Within PET-MAD-S 1.6 (machine-learned potential), In6PAs5 (P-4m2, tetragonal) is found to have an elastic constant C44 of 33.84 GPa, a Poisson's ratio (Hill average) of 0.311, a Vickers hardness (empirical estimate) of 3.711 GPa, a longitudinal speed of sound in a polycrystal of 4.069 km/s, a transverse speed of sound in a polycrystal of 2.130 km/s and an elastic Debye temperature of 233.7 K.